formula	space group	theory	result
triclinic Bi₂AuF₁₂	P1̄	r2SCAN+rVV10	Bi 6s PDOS per atom integrated over occupied states 1.0; barycentre of the filled part of the Bi 6s band referenced to the valence band edge Ev -9.62 eV; Bi 6p PDOS per atom integrated over occupied states 0.8; barycentre of the filled part of the Bi 6p band referenced to the valence band edge Ev -4.98 eV; Au 5d PDOS per atom integrated over occupied states 9.1; barycentre of the filled part of the Au 5d band referenced to the valence band edge Ev -2.12 eV
Cu6ZnO8	Fm-3m	DFT-r2SCAN	Cu 3d PDOS per atom integrated over occupied states 9.2; occupied Cu 3d band center relative to the Fermi level -3.37 eV; Zn 3d PDOS per atom integrated over occupied states 9.9; occupied Zn 3d band center relative to the Fermi level -5.04 eV; O 2p PDOS per atom integrated over occupied states 5.1; occupied O 2p band center relative to the Fermi level -4.39 eV
monoclinic CuGaTeS	Cc	DFT-r2SCAN	Cu 3d PDOS per atom integrated over occupied states 9.8; barycentre of the filled part of the Cu 3d band referenced to the valence band edge Ev -2.10 eV; Ga 4s PDOS per atom integrated over occupied states 1.1; barycentre of the filled part of the Ga 4s band referenced to the valence band edge Ev -7.80 eV; Ga 4p PDOS per atom integrated over occupied states 1.8; Te 5s PDOS per atom integrated over occupied states 1.7
tetragonal Fr₄InSbCl₁₂	P4/mmm	r2SCAN+rVV10	In 5s PDOS per atom integrated over occupied states 0.8; barycentre of the filled part of the In 5s band referenced to the valence band edge Ev -5.41 eV; In 5p PDOS per atom integrated over occupied states 1.4; Sb 5s PDOS per atom integrated over occupied states 1.3; barycentre of the filled part of the Sb 5s band referenced to the valence band edge Ev -11.05 eV; Sb 5p PDOS per atom integrated over occupied states 2.2
pyrochlore Sn₂Nb₂O₇	-	DFT-r2SCAN	O 2p PDOS per atom integrated over occupied states 4.9; barycentre of the filled part of the O 2p band referenced to the valence band edge Ev -4.47 eV
orthorhombic CaIn₂S₄	Cccm	DFT-r2SCAN	In 5s PDOS per atom integrated over occupied states 0.9; barycentre of the filled part of the In 5s band referenced to the valence band edge Ev -5.73 eV; In 5p PDOS per atom integrated over occupied states 1.5; S 3p PDOS per atom integrated over occupied states 4.8; barycentre of the filled part of the S 3p band referenced to the valence band edge Ev -1.81 eV
PdPt2Cu2	Cmmm	DFT-r2SCAN	Pd 4d PDOS per atom integrated over occupied states 9.4; occupied Pd 4d band center relative to the Fermi level -2.65 eV; Pt 5d PDOS per atom integrated over occupied states 9.0; occupied Pt 5d band center relative to the Fermi level -3.12 eV; Cu 3d PDOS per atom integrated over occupied states 9.7; occupied Cu 3d band center relative to the Fermi level -2.35 eV
monoclinic Na₄AgPd₃O₈	C2/m	DFT-r2SCAN	Ag 4d PDOS per atom integrated over occupied states 9.4; barycentre of the filled part of the Ag 4d band referenced to the valence band edge Ev -3.86 eV; Pd 4d PDOS per atom integrated over occupied states 8.1; barycentre of the filled part of the Pd 4d band referenced to the valence band edge Ev -3.43 eV; O 2p PDOS per atom integrated over occupied states 5.0; barycentre of the filled part of the O 2p band referenced to the valence band edge Ev -3.40 eV
LiTl2InF6	Fm-3m	DFT-r2SCAN	In 5p PDOS per atom integrated over occupied states 0.6; barycentre of the filled part of the In 5p band referenced to the valence band edge Ev -4.01 eV; F 2p PDOS per atom integrated over occupied states 5.6; barycentre of the filled part of the F 2p band referenced to the valence band edge Ev -2.65 eV
monoclinic Sr₂ZnGa₂	C2/m	DFT-r2SCAN	Zn 3d PDOS per atom integrated over occupied states 10; occupied Zn 3d band center relative to the Fermi level -7.31 eV; Ga 4s PDOS per atom integrated over occupied states 1.5; occupied Ga 4s band center relative to the Fermi level -6.02 eV; Ga 4p PDOS per atom integrated over occupied states 3.1; occupied Ga 4p band center relative to the Fermi level -1.69 eV
Bi2OSe2	P4/nmm	r2SCAN+rVV10	Se 4p PDOS per atom integrated over occupied states 4.6; barycentre of the filled part of the Se 4p band referenced to the valence band edge Ev -2.08 eV
orthorhombic Sc₅Ge₂Bi₂	Cmce	DFT-r2SCAN	Bi 6s PDOS per atom integrated over occupied states 1.7; occupied Bi 6s band center relative to the Fermi level -11.43 eV; Bi 6p PDOS per atom integrated over occupied states 4.0; occupied Bi 6p band center relative to the Fermi level -2.92 eV